Computed values

DFT (PBEsol) gives In5AlP6 (space group Cm) (-1.5% uniaxial strain along [001]) a computed smallest direct gap of 0.926 eV.
WC gives CrZr2N3 (space group I4/mmm) a net magnetic moment of 0.44 μB per atom.